| compound | space group | theory | atomic volume [Å³/atom] |
|---|---|---|---|
| TmCuPb intermetallic | #186 | r²SCAN | 21.6 |